First-principles data

Crystal  Symmetry  Functional  Remark  ΔE_f [eV atom⁻¹]
Lu3RhNi2  P4/mmm  AM05  doubtful: it includes the strain energy of another functional's geometry  -0.56
CoNi3F4Br4  Cm  rVV10  not the ground state  -1.18
BaMgAl2Si  Imm2  SCAN+rVV10  doubtful: it includes the strain energy of another functional's geometry  -0.30
BeZn3Se4  P-43m  PBEsol  -  -0.69
LaAs2O4I  P4/mmm  MACE-MPA-0 (machine-learned potential)  -  -1.65
SrIr2O6  P-31m  rSCAN  doubtful: it includes the strain energy of another functional's geometry  -1.41
Al2S2Se  Imm2  PET-OMAD-S (machine-learned potential)  -  -0.96
IrLiIn2  Fm-3m  PBEsol+SOC  -  -0.33
PdAu2Sn4  R-3m  HSE06  -  -0.23
CaAuSb  P63mc  GAM  -  -0.46
TiMoRu3Ir3  P4mm  rVV10  -  -0.32
IrPtAg2Cu6  Pm  LDA  -  0.08
MgLa3N  Pm-3m  r2SCAN  -  -0.72
CuAgZnSiTe4  I-4  r2SCAN  -  -0.21
CsRbAl2S4  C2  r2SCAN-L  -  -1.50
CaY2Pt2Au  I4mm  LDA  -  -1.03